Relaxed structures from a DFT study of the ligand transfer F* + Al(CH3)3 → CH3* + AlF(CH3)2, which hands CH3 to a top Zr atom (originally bonded to 6 F) on β-ZrF4(-111)

They can include metastable forms and reference structures, such as a clean host or a free molecule. Learned potentials proposed many of the starting structures, and made any amorphous part.

A slab (AlC3F108H9Zr27), relaxed in r2SCAN+rVV10 with the first 40 atoms held:
148
Lattice="12.5928 0 0 -5.6259 14.2797 0 0 0 27.5" pbc="T T F"
F 6.562 5.092 6
F 6.148 13.282 6.017
F -0.37 8.184 6.238
F 1.135 10.67 6.421
F 6.27 8.835 6.526
F -0.159 4.394 6.559
F 0.443 13.901 6.705
F 3.51 0.959 6.776
F 0.489 1.557 6.794
F 4.364 11.042 6.801
F -3.847 11.376 6.829
F 8.179 2.036 6.931
F 2.119 6.652 6.933
F -2.265 6.295 7.135
F 5.268 2.695 7.272
Zr 12.093 0.12 7.498
Zr 0.02 9.569 7.461
F -1.667 10.677 7.642
F 10.385 1.208 7.726
Zr 5.885 4.556 7.659
F 4.163 5.598 7.713
Zr 5.387 9.849 7.846
Zr 4.942 0.502 7.925
Zr -1.109 5.087 8.024
F 9.955 3.728 8.215
F 3.912 8.376 8.154
F -2.123 13.208 8.306
F -4.617 13.315 8.34
F 6.993 10.913 8.529
F 7.528 3.866 8.616
F 1.436 8.527 8.563
Zr -3.421 11.593 8.655
F 5.202 13.104 8.728
Zr 8.681 2.07 8.759
F 0.542 6.084 8.799
Zr 2.582 6.747 8.757
F -1.248 8.412 8.835
F 6.688 1.378 8.873
F 6.454 6.139 8.859
F 0.396 10.797 9.154
F 6.277 8.594 9.336
F -0.285 3.623 9.378
F -3.402 9.605 9.408
F 8.81 0.094 9.46
F -0.173 0.952 9.477
F 4.394 10.833 9.53
F 0.053 13.415 9.467
F 4.043 1.561 9.572
F 5.012 3.989 9.568
F 2.641 4.79 9.673
F -1.964 6.075 9.754
F 4.333 6.816 10.073
F 8.295 7.264 10.131
F 10.351 2.157 10.178
F -1.764 11.543 10.168
F 2.145 12.142 10.185
F 1.726 2.496 10.369
Zr -2.416 7.988 10.417
Zr 4.074 12.692 10.38
F -4.275 12.042 10.612
Zr 6.249 7.139 10.722
F 7.936 2.64 10.807
Zr 3.613 3.171 10.764
F 1.871 7.265 10.811
Zr 0.134 11.917 10.831
Zr -0.322 2.312 10.963
F -0.485 7.885 11.143
F 5.955 12.777 11.111
F 6.808 5.166 11.224
F 0.793 9.944 11.434
F 5.585 2.813 11.649
F 5.637 8.982 11.601
F -0.855 4.259 11.725
F 0.295 0.484 11.873
F -2.548 9.356 11.851
F -0.501 13.777 11.854
F 3.727 14.069 11.893
F 4.018 11.327 11.984
F 9.228 4.307 12.14
F 3.506 4.625 12.138
F -2.536 6.708 12.127
F 3.451 1.718 12.198
F 3.112 8.953 12.203
F -3.109 13.629 12.308
F 5.059 6.659 12.419
F 7.477 7.411 12.406
F 10.87 1.934 12.522
Zr 7.282 3.624 12.49
Zr 1.075 8.189 12.493
F -1.028 11.402 12.513
F 1.424 12.126 12.497
Zr 7.553 12.775 12.513
F 0.907 2.784 12.643
F 6.3 11.142 13.105
F -3.756 11.175 13.074
F -0.121 6.527 13.19
Zr -1.756 5.156 13.334
Zr 4.733 9.735 13.269
F 8.16 2.007 13.409
F 2.333 6.721 13.389
Zr 4.098 0.056 13.527
F -0.733 8.908 13.532
F 5.581 13.56 13.578
F 5.538 4.233 13.654
F 7.773 5.184 13.838
Zr 9.896 0.711 13.872
F 1.57 9.681 13.946
Zr 4.064 5.736 14.041
Zr -2.106 10.393 13.97
F 5.127 1.52 14.201
F -3.452 8.775 14.169
F 6.474 8.902 14.227
F 4.112 8.177 14.347
F -4.711 13.253 14.316
F 2.883 13.483 14.272
F 10.114 3.704 14.39
F 2.739 4.016 14.4
F -0.088 4.36 14.436
F -2.133 12.637 14.446
F 0.252 13.385 14.374
F 2.496 1.146 14.526
Zr 7.782 7.234 14.511
F 3.634 10.964 14.473
F 9.782 6.372 14.619
Zr 1.577 11.777 14.568
F -0.484 1.56 14.673
Zr 1.143 2.7 14.747
F 5.899 6.441 14.841
F -0.286 10.971 14.938
F 9.683 1.105 15.686
F 3.594 5.92 15.844
F -2.718 10.524 15.832
H -0.126 8.718 16.331
F 7.899 7.42 16.364
F 1.938 11.926 16.394
H -1.617 7.769 16.459
F 1.222 2.914 16.607
C -0.972 8.482 16.988
H -1.089 12.453 17.192
Al -1.977 10.067 17.636
H -0.549 7.925 17.831
C -0.986 11.728 18.01
H 0.086 11.58 18.158
H 8.426 8.855 18.365
H 8.25 10.606 18.476
C -3.642 9.776 18.625
H -1.366 12.225 18.907
H -3.448 9.738 19.703

A slab (AlC3F108H9Zr27), relaxed in r2SCAN+rVV10 with the first 40 atoms held:
148
Lattice="12.5928 0 0 -5.6259 14.2797 0 0 0 27.5" pbc="T T F"
F 6.562 5.092 6
F 6.148 13.282 6.017
F -0.37 8.184 6.238
F 1.135 10.67 6.421
F 6.27 8.835 6.526
F -0.159 4.394 6.559
F 0.443 13.901 6.705
F 3.51 0.959 6.776
F 0.489 1.557 6.794
F 4.364 11.042 6.801
F -3.847 11.376 6.829
F 8.179 2.036 6.931
F 2.119 6.652 6.933
F -2.265 6.295 7.135
F 5.268 2.695 7.272
Zr 12.093 0.12 7.498
Zr 0.02 9.569 7.461
F -1.667 10.677 7.642
F 10.385 1.208 7.726
Zr 5.885 4.556 7.659
F 4.163 5.598 7.713
Zr 5.387 9.849 7.846
Zr 4.942 0.502 7.925
Zr -1.109 5.087 8.024
F 9.955 3.728 8.215
F 3.912 8.376 8.154
F -2.123 13.208 8.306
F -4.617 13.315 8.34
F 6.993 10.913 8.529
F 7.528 3.866 8.616
F 1.436 8.527 8.563
Zr -3.421 11.593 8.655
F 5.202 13.104 8.728
Zr 8.681 2.07 8.759
F 0.542 6.084 8.799
Zr 2.582 6.747 8.757
F -1.248 8.412 8.835
F 6.688 1.378 8.873
F 6.454 6.139 8.859
F 0.396 10.797 9.154
F 6.274 8.597 9.342
F -0.287 3.625 9.379
F -3.401 9.606 9.41
F 8.81 0.094 9.46
F -0.174 0.957 9.474
F 4.392 10.834 9.529
F 0.051 13.418 9.471
F 4.04 1.562 9.57
F 5.009 3.989 9.566
F 2.641 4.792 9.676
F -1.962 6.076 9.756
F 4.332 6.813 10.075
F 8.296 7.267 10.123
F 10.35 2.158 10.181
F -1.764 11.545 10.172
F 2.142 12.143 10.187
F 1.724 2.5 10.373
Zr -2.417 7.988 10.417
Zr 4.072 12.692 10.38
F -4.278 12.041 10.602
Zr 6.248 7.138 10.724
F 7.934 2.637 10.807
Zr 3.613 3.171 10.765
F 1.875 7.271 10.813
Zr 0.135 11.917 10.832
Zr -0.323 2.313 10.966
F -0.485 7.885 11.147
F 5.954 12.806 11.101
F 6.807 5.161 11.223
F 0.799 9.941 11.434
F 5.583 2.816 11.648
F 5.616 8.967 11.608
F -0.856 4.258 11.726
F 0.305 0.492 11.868
F -2.54 9.361 11.85
F -0.503 13.767 11.864
F 3.716 14.065 11.898
F 4.024 11.334 11.985
F 9.229 4.305 12.137
F 3.504 4.62 12.144
F -2.537 6.709 12.129
F 3.451 1.712 12.194
F 3.108 8.966 12.224
F -3.098 13.622 12.283
F 5.062 6.647 12.427
F 7.488 7.392 12.395
F 10.869 1.924 12.527
Zr 7.282 3.62 12.49
Zr 1.078 8.19 12.494
F -1.01 11.379 12.515
F 1.423 12.123 12.503
Zr 7.556 12.779 12.494
F 0.904 2.788 12.649
F 6.312 11.14 13.053
F -3.767 11.173 13.067
F -0.118 6.523 13.191
Zr -1.76 5.154 13.333
Zr 4.742 9.748 13.286
F 8.163 2.006 13.41
F 2.34 6.726 13.391
Zr 4.086 0.052 13.531
F -0.743 8.894 13.556
F 5.578 13.547 13.581
F 5.541 4.228 13.66
F 7.78 5.183 13.84
Zr 9.892 0.697 13.874
Zr 4.066 5.732 14.046
F 1.55 9.672 13.959
Zr -2.116 10.394 13.964
F -3.452 8.767 14.148
F 5.148 1.507 14.172
F 6.488 8.877 14.175
F -4.694 13.307 14.279
F 2.866 13.481 14.281
F 10.109 3.71 14.394
F 2.74 4.019 14.409
F -0.093 4.361 14.44
F 4.122 8.19 14.359
F -2.141 12.599 14.416
F 0.227 13.366 14.385
F 2.506 1.159 14.52
Zr 7.781 7.232 14.506
F 3.602 10.97 14.47
F 9.797 6.379 14.628
Zr 1.56 11.769 14.571
F -0.483 1.556 14.681
Zr 1.139 2.7 14.754
F 5.901 6.434 14.855
F -0.302 10.947 14.975
H 6.884 11.285 15.468
F 9.683 1.099 15.686
F 3.575 5.942 15.842
F -2.749 10.487 15.828
F 7.912 7.452 16.358
F 1.873 11.94 16.407
C 6.91 10.996 16.523
F 1.214 2.931 16.611
H 6.525 9.976 16.62
H -3.576 13.676 16.575
H 6.203 11.655 17.041
H -2.054 13.054 17.231
Al -3.874 11.214 17.315
C -3.143 13.046 17.357
H -3.345 13.537 18.314
H 8.956 8.913 18.446
C -3.384 9.942 18.722
H -2.322 9.962 18.982
H -3.931 10.156 19.647

A slab (AlC3F108H9Zr27), relaxed in r2SCAN+rVV10 with the first 40 atoms held:
148
Lattice="12.5928 0 0 -5.6259 14.2797 0 0 0 27.5" pbc="T T F"
F 6.562 5.092 6
F 6.148 13.282 6.017
F -0.37 8.184 6.238
F 1.135 10.67 6.421
F 6.27 8.835 6.526
F -0.159 4.394 6.559
F 0.443 13.901 6.705
F 3.51 0.959 6.776
F 0.489 1.557 6.794
F 4.364 11.042 6.801
F -3.847 11.376 6.829
F 8.179 2.036 6.931
F 2.119 6.652 6.933
F -2.265 6.295 7.135
F 5.268 2.695 7.272
Zr 12.093 0.12 7.498
Zr 0.02 9.569 7.461
F -1.667 10.677 7.642
F 10.385 1.208 7.726
Zr 5.885 4.556 7.659
F 4.163 5.598 7.713
Zr 5.387 9.849 7.846
Zr 4.942 0.502 7.925
Zr -1.109 5.087 8.024
F 9.955 3.728 8.215
F 3.912 8.376 8.154
F -2.123 13.208 8.306
F -4.617 13.315 8.34
F 6.993 10.913 8.529
F 7.528 3.866 8.616
F 1.436 8.527 8.563
Zr -3.421 11.593 8.655
F 5.202 13.104 8.728
Zr 8.681 2.07 8.759
F 0.542 6.084 8.799
Zr 2.582 6.747 8.757
F -1.248 8.412 8.835
F 6.688 1.378 8.873
F 6.454 6.139 8.859
F 0.396 10.797 9.154
F 6.274 8.595 9.339
F -0.283 3.621 9.374
F -3.402 9.606 9.408
F 8.81 0.094 9.459
F -0.173 0.95 9.475
F 4.395 10.834 9.531
F 0.053 13.414 9.466
F 4.043 1.56 9.571
F 5.012 3.988 9.567
F 2.642 4.79 9.673
F -1.964 6.077 9.753
F 4.333 6.816 10.073
F 8.293 7.267 10.133
F 10.352 2.157 10.175
F -1.764 11.542 10.17
F 2.145 12.143 10.187
F 1.727 2.495 10.367
Zr -2.416 7.99 10.419
Zr 4.075 12.693 10.381
F -4.274 12.039 10.613
Zr 6.249 7.138 10.724
F 7.937 2.64 10.807
Zr 3.613 3.17 10.762
F 1.871 7.266 10.812
Zr 0.133 11.917 10.832
Zr -0.321 2.31 10.96
F -0.483 7.891 11.143
F 5.957 12.773 11.111
F 6.804 5.165 11.226
F 0.797 9.948 11.435
F 5.585 2.812 11.648
F 5.641 8.981 11.608
F -0.853 4.259 11.72
F 0.296 0.481 11.869
F -2.555 9.351 11.858
F -0.499 13.777 11.852
F 3.732 14.071 11.892
F 4.018 11.329 11.987
F 9.227 4.31 12.141
F 3.5 4.622 12.139
F -2.532 6.706 12.123
F 3.451 1.715 12.195
F 3.114 8.955 12.203
F -3.105 13.624 12.303
F 5.053 6.659 12.42
F 7.476 7.404 12.41
F 10.871 1.935 12.517
Zr 7.282 3.622 12.491
Zr 1.077 8.192 12.493
F -1.028 11.401 12.52
F 1.426 12.13 12.497
Zr 7.556 12.773 12.512
F 0.906 2.781 12.641
F 6.304 11.142 13.11
F -3.751 11.178 13.089
F -0.119 6.528 13.187
Zr -1.753 5.155 13.33
Zr 4.734 9.739 13.272
F 8.162 2.007 13.409
F 2.336 6.725 13.39
Zr 4.099 0.056 13.524
F -0.73 8.913 13.531
F 5.582 13.558 13.578
F 5.532 4.227 13.655
F 7.764 5.179 13.841
Zr 9.904 0.715 13.874
F 1.571 9.687 13.946
Zr 4.062 5.729 14.039
Zr -2.102 10.394 13.988
F 5.126 1.519 14.201
F -3.449 8.777 14.195
F 6.479 8.903 14.238
F -4.706 13.273 14.309
F 2.887 13.487 14.269
F 10.12 3.701 14.385
F 2.735 4.011 14.403
F -0.084 4.36 14.433
F 4.11 8.193 14.354
F 0.256 13.387 14.37
F 2.495 1.149 14.519
Zr 7.779 7.231 14.515
F 3.635 10.971 14.477
F -2.13 12.643 14.454
F 9.775 6.366 14.605
Zr 1.581 11.782 14.565
F -0.495 1.56 14.668
Zr 1.139 2.697 14.745
F 5.891 6.442 14.837
F -0.282 10.976 14.952
F 9.682 1.105 15.688
F 3.589 5.922 15.84
F -2.716 10.541 15.85
H -0.243 8.614 16.209
F 7.901 7.367 16.372
H -1.669 7.585 16.433
F 1.932 11.946 16.394
F 1.22 2.894 16.607
C -1.045 8.349 16.908
Al -2.069 9.888 17.632
H -0.548 7.848 17.748
H -0.099 11.613 17.722
H 7.968 9.489 17.867
H -1.655 12.384 18.031
C -1.068 11.474 18.204
C 8.826 9.513 18.544
H 8.837 8.539 19.044
H -3.985 10.264 19.309
H -0.877 11.444 19.282

A slab (CF107H3Zr27), relaxed in r2SCAN+rVV10 with the first 40 atoms held:
138
Lattice="12.5928 0 0 -5.6259 14.2797 0 0 0 27.5" pbc="T T F"
F 6.562 5.092 6
F 6.148 13.282 6.017
F -0.37 8.184 6.238
F 1.135 10.67 6.421
F 6.27 8.835 6.526
F -0.159 4.394 6.559
F 0.443 13.901 6.705
F 3.51 0.959 6.776
F 0.489 1.557 6.794
F 4.364 11.042 6.801
F -3.847 11.376 6.829
F 8.179 2.036 6.931
F 2.119 6.652 6.933
F -2.265 6.295 7.135
F 5.268 2.695 7.272
Zr 12.093 0.12 7.498
Zr 0.02 9.569 7.461
F -1.667 10.677 7.642
F 10.385 1.208 7.726
Zr 5.885 4.556 7.659
F 4.163 5.598 7.713
Zr 5.387 9.849 7.846
Zr 4.942 0.502 7.925
Zr -1.109 5.087 8.024
F 9.955 3.728 8.215
F 3.912 8.376 8.154
F -2.123 13.208 8.306
F -4.617 13.315 8.34
F 6.993 10.913 8.529
F 7.528 3.866 8.616
F 1.436 8.527 8.563
Zr -3.421 11.593 8.655
F 5.202 13.104 8.728
Zr 8.681 2.07 8.759
F 0.542 6.084 8.799
Zr 2.582 6.747 8.757
F -1.248 8.412 8.835
F 6.688 1.378 8.873
F 6.454 6.139 8.859
F 0.396 10.797 9.154
F -0.264 3.609 9.349
F 6.277 8.59 9.329
F -3.405 9.608 9.404
F 8.813 0.096 9.462
F -0.191 0.928 9.489
F 4.405 10.835 9.537
F 0.058 13.41 9.459
F 4.063 1.546 9.593
F 5.003 3.979 9.565
F 2.635 4.786 9.677
F -1.964 6.077 9.751
F 4.333 6.814 10.073
F 8.293 7.269 10.134
F 10.35 2.169 10.175
F -1.761 11.549 10.173
F 2.153 12.14 10.18
F 1.741 2.454 10.323
Zr -2.414 7.992 10.419
Zr 4.08 12.696 10.381
F -4.272 12.052 10.615
Zr 6.249 7.14 10.718
F 7.929 2.633 10.807
Zr 3.604 3.163 10.765
F 1.875 7.263 10.808
Zr 0.137 11.922 10.831
Zr -0.312 2.322 10.946
F -0.477 7.89 11.137
F 5.961 12.807 11.118
F 6.785 5.162 11.228
F 0.801 9.952 11.439
F 5.66 8.991 11.595
F 5.578 2.805 11.653
F -0.911 4.274 11.665
F -2.518 9.371 11.834
F -0.476 13.804 11.842
F 0.332 0.511 11.898
F 3.727 14.077 11.895
F 4.025 11.334 11.988
F 9.206 4.312 12.133
F 3.524 4.638 12.125
F -2.533 6.712 12.126
F 3.43 1.733 12.229
F 3.131 8.948 12.186
F -3.085 13.624 12.321
F 5.051 6.683 12.425
F 7.47 7.388 12.406
F 10.889 1.94 12.518
Zr 7.277 3.62 12.487
Zr 1.079 8.19 12.485
F -1 11.442 12.53
F 1.45 12.141 12.491
Zr -5.028 12.783 12.516
F 0.911 2.9 12.565
F -3.752 11.19 13.088
F 6.304 11.151 13.103
F -0.114 6.53 13.177
Zr -1.749 5.142 13.317
Zr 4.742 9.733 13.26
F 8.161 2.004 13.41
F 2.341 6.723 13.387
Zr 4.127 0.041 13.528
F -0.707 8.906 13.552
F 5.587 13.569 13.576
F 5.541 4.234 13.655
Zr 9.906 0.723 13.86
F 7.775 5.179 13.851
F 1.606 9.678 13.936
Zr 4.071 5.736 14.029
Zr -2.099 10.397 13.998
F 9.124 8.752 14.105
F 5.147 1.517 14.198
F 6.474 8.898 14.218
F -4.704 13.272 14.32
F 2.901 13.496 14.279
F 10.107 3.692 14.376
F 2.793 3.987 14.381
F -0.094 4.35 14.366
F 4.106 8.199 14.359
F 0.275 13.39 14.364
Zr 7.795 7.231 14.5
F 3.658 10.974 14.484
F -2.116 12.647 14.487
F 2.548 1.121 14.6
F 9.801 6.364 14.623
Zr 1.607 11.776 14.55
F -0.435 1.542 14.652
Zr 1.189 2.673 14.7
F 5.895 6.444 14.845
F -0.228 10.976 14.947
F 9.728 1.109 15.685
F 3.564 5.924 15.831
F -2.577 10.372 15.816
F 7.908 7.449 16.358
F 1.913 11.961 16.393
C 1.061 3.23 16.802
H 1.587 4.158 17.041
H 0.028 3.309 17.15
H 1.541 2.411 17.36

A slab (AlC3F108H9Zr27), relaxed in r2SCAN+rVV10 with the first 40 atoms held:
148
Lattice="12.5928 0 0 -5.6259 14.2797 0 0 0 27.5" pbc="T T F"
F 6.562 5.092 6
F 6.148 13.282 6.017
F -0.37 8.184 6.238
F 1.135 10.67 6.421
F 6.27 8.835 6.526
F -0.159 4.394 6.559
F 0.443 13.901 6.705
F 3.51 0.959 6.776
F 0.489 1.557 6.794
F 4.364 11.042 6.801
F -3.847 11.376 6.829
F 8.179 2.036 6.931
F 2.119 6.652 6.933
F -2.265 6.295 7.135
F 5.268 2.695 7.272
Zr 12.093 0.12 7.498
Zr 0.02 9.569 7.461
F -1.667 10.677 7.642
F 10.385 1.208 7.726
Zr 5.885 4.556 7.659
F 4.163 5.598 7.713
Zr 5.387 9.849 7.846
Zr 4.942 0.502 7.925
Zr -1.109 5.087 8.024
F 9.955 3.728 8.215
F 3.912 8.376 8.154
F -2.123 13.208 8.306
F -4.617 13.315 8.34
F 6.993 10.913 8.529
F 7.528 3.866 8.616
F 1.436 8.527 8.563
Zr -3.421 11.593 8.655
F 5.202 13.104 8.728
Zr 8.681 2.07 8.759
F 0.542 6.084 8.799
Zr 2.582 6.747 8.757
F -1.248 8.412 8.835
F 6.688 1.378 8.873
F 6.454 6.139 8.859
F 0.396 10.797 9.154
F 6.258 8.59 9.341
F -0.267 3.617 9.361
F -3.41 9.621 9.409
F 8.81 0.093 9.475
F -0.165 0.946 9.491
F 4.407 10.833 9.536
F 0.062 13.407 9.454
F 4.022 1.558 9.552
F 5.007 3.986 9.554
F 2.64 4.783 9.662
F -1.969 6.087 9.751
F 10.357 2.167 10.133
F 4.324 6.81 10.078
F 8.284 7.288 10.148
F -1.776 11.552 10.159
F 2.158 12.133 10.175
F 1.721 2.501 10.406
Zr -2.416 7.997 10.425
Zr 4.076 12.692 10.387
Zr 6.233 7.136 10.734
F -4.283 12.069 10.691
F 7.939 2.633 10.795
Zr 3.618 3.163 10.751
F 1.865 7.249 10.812
Zr 0.138 11.912 10.828
Zr -0.325 2.33 10.968
F -0.483 7.918 11.143
F 5.984 12.722 11.111
F 6.764 5.161 11.232
F 0.829 9.95 11.435
F 5.589 2.819 11.619
F 5.676 8.993 11.619
F -0.877 4.278 11.676
F -2.553 9.385 11.847
F -0.531 13.768 11.818
F 0.276 0.464 11.891
F 3.795 14.063 11.903
F 4.016 11.327 11.994
F 9.199 4.344 12.09
F 3.497 4.62 12.121
F -2.527 6.733 12.127
F 3.479 1.69 12.16
F 3.147 8.918 12.183
F 10.804 1.966 12.442
F 5.01 6.674 12.447
F 7.455 7.37 12.414
F -3.171 13.65 12.417
Zr 7.288 3.608 12.481
Zr 1.09 8.183 12.492
F -1.009 11.399 12.495
F 1.431 12.165 12.482
Zr 7.53 12.778 12.518
F 0.845 2.759 12.694
F -0.102 6.522 13.167
F -3.789 11.231 13.167
F 6.306 11.179 13.167
Zr -1.773 5.139 13.314
Zr 4.726 9.725 13.28
F 8.173 1.984 13.361
F 2.361 6.728 13.412
Zr 4.159 0.085 13.525
F -0.705 8.891 13.555
F 5.673 13.588 13.567
F 5.535 4.192 13.652
F 7.755 5.171 13.841
Zr 9.941 0.768 13.889
F 1.62 9.694 13.916
Zr 4.04 5.637 14.03
Zr -2.087 10.382 13.983
F 5.282 1.532 14.086
F 9.102 8.754 14.11
F 6.469 8.893 14.222
F 10.006 3.712 14.348
F 2.96 13.48 14.265
F 2.74 3.92 14.366
F -0.186 4.313 14.354
F 4.073 8.296 14.439
F -2.077 12.646 14.445
F 0.301 13.412 14.372
F 2.662 1.186 14.51
Zr 7.768 7.222 14.507
F 3.666 11 14.493
Zr 1.631 11.8 14.548
F -4.675 13.297 14.525
F 11.838 1.627 14.6
F 9.779 6.369 14.619
Zr 1.083 2.612 14.849
F 5.859 6.432 14.823
F -0.217 10.982 14.908
F 9.493 1.208 15.659
F 3.558 5.873 15.83
F -2.546 10.341 15.808
H 5.526 12.338 16
F 0.94 1.075 16.284
Al -4.828 13.559 16.341
F 7.874 7.436 16.366
F 1.892 11.967 16.398
H 1.226 4.858 16.544
C 1.104 3.786 16.69
C 5.945 13.01 16.756
H -2.319 13.456 16.949
H 5.249 13.846 16.863
H 0.161 3.588 17.215
H 1.924 3.411 17.314
C -3.253 13.046 17.342
H -3.114 11.969 17.435
H 5.912 12.463 17.703
H -3.366 13.444 18.357

A slab (AlC3F108H9Zr27), relaxed in r2SCAN+rVV10 with the first 40 atoms held:
148
Lattice="12.5928 0 0 -5.6259 14.2797 0 0 0 27.5" pbc="T T F"
F 6.562 5.092 6
F 6.148 13.282 6.017
F -0.37 8.184 6.238
F 1.135 10.67 6.421
F 6.27 8.835 6.526
F -0.159 4.394 6.559
F 0.443 13.901 6.705
F 3.51 0.959 6.776
F 0.489 1.557 6.794
F 4.364 11.042 6.801
F -3.847 11.376 6.829
F 8.179 2.036 6.931
F 2.119 6.652 6.933
F -2.265 6.295 7.135
F 5.268 2.695 7.272
Zr 12.093 0.12 7.498
Zr 0.02 9.569 7.461
F -1.667 10.677 7.642
F 10.385 1.208 7.726
Zr 5.885 4.556 7.659
F 4.163 5.598 7.713
Zr 5.387 9.849 7.846
Zr 4.942 0.502 7.925
Zr -1.109 5.087 8.024
F 9.955 3.728 8.215
F 3.912 8.376 8.154
F -2.123 13.208 8.306
F -4.617 13.315 8.34
F 6.993 10.913 8.529
F 7.528 3.866 8.616
F 1.436 8.527 8.563
Zr -3.421 11.593 8.655
F 5.202 13.104 8.728
Zr 8.681 2.07 8.759
F 0.542 6.084 8.799
Zr 2.582 6.747 8.757
F -1.248 8.412 8.835
F 6.688 1.378 8.873
F 6.454 6.139 8.859
F 0.396 10.797 9.154
F 6.277 8.589 9.331
F -0.292 3.619 9.381
F -3.411 9.618 9.402
F 8.81 0.097 9.466
F -0.192 0.974 9.458
F 4.379 10.827 9.521
F 0.051 13.419 9.477
F 4.043 1.538 9.594
F 5.009 3.966 9.567
F 2.649 4.79 9.681
F -1.957 6.084 9.754
F 4.332 6.813 10.08
F 8.297 7.272 10.117
F 10.338 2.156 10.212
F -1.762 11.545 10.17
F 2.146 12.14 10.189
F 1.731 2.497 10.374
Zr -2.417 7.999 10.417
Zr 4.076 12.694 10.386
F -4.223 12.067 10.644
Zr 6.251 7.133 10.721
F 7.931 2.658 10.778
Zr 3.616 3.155 10.773
F 1.869 7.267 10.81
Zr 0.132 11.922 10.838
Zr -0.338 2.311 10.976
F 6.032 12.634 10.991
F -0.48 7.906 11.145
F 6.78 5.163 11.237
F 0.794 9.963 11.451
F 5.643 8.987 11.592
F 5.587 2.79 11.668
F -0.884 4.261 11.701
F 0.379 0.471 11.773
F -2.54 9.386 11.83
F -0.54 13.798 11.863
F 3.768 14.027 11.904
F 4.034 11.323 11.984
F 9.233 4.317 12.13
F 3.533 4.634 12.129
F -2.534 6.735 12.118
F 3.119 8.947 12.195
F 3.442 1.72 12.251
F 5.051 6.694 12.444
F 7.486 7.392 12.388
Zr 7.529 12.756 12.445
Zr 7.313 3.596 12.494
Zr 1.085 8.191 12.49
F -1.023 11.448 12.538
F 1.43 12.158 12.5
F -3.182 13.65 12.473
F 10.891 1.883 12.596
F 0.882 2.816 12.628
F 6.314 11.137 13.108
F -3.768 11.227 13.109
F -0.098 6.554 13.189
F 5.762 13.593 13.229
Zr -1.748 5.178 13.317
Zr 4.735 9.725 13.266
F 8.175 1.993 13.353
F 2.362 6.72 13.385
Zr 4.123 0.063 13.574
F -0.73 8.914 13.56
F 5.557 4.218 13.666
F 7.784 5.194 13.839
F 1.583 9.68 13.945
Zr 10.003 0.625 14.025
Zr 4.086 5.705 14.028
Zr -2.111 10.397 14.003
F 9.091 8.794 14.107
F 6.464 8.862 14.167
F 5.07 1.535 14.329
F 2.885 13.51 14.293
F 10.089 3.838 14.444
F 2.814 3.945 14.372
F -0.087 4.356 14.353
F 4.086 8.243 14.399
F 0.268 13.407 14.374
Zr 7.789 7.23 14.493
F 3.625 10.997 14.454
F -2.134 12.677 14.533
F -4.872 13.086 14.518
F 2.481 1.097 14.628
F 9.804 6.441 14.606
Zr 1.593 11.778 14.556
F -0.437 1.516 14.727
Zr 1.182 2.704 14.748
F 5.888 6.437 14.854
F -0.248 10.987 14.954
F 9.494 1.557 15.568
F 5.225 13.678 15.563
F 3.548 5.905 15.82
F -2.606 10.409 15.821
H 7.263 10.45 16.017
H 5.517 10.717 16.129
Al 6.79 12.973 16.087
F 7.896 7.475 16.348
F 1.906 11.958 16.398
C 6.493 11.088 16.457
C 1.112 3.472 16.789
H 1.405 4.523 16.84
H 1.734 0.135 17.025
H 0.124 3.358 17.245
C -4.926 14.202 17.313
H 0.172 0.876 17.401
H 1.83 2.887 17.382
H 6.53 10.905 17.535
H -4.878 13.784 18.323
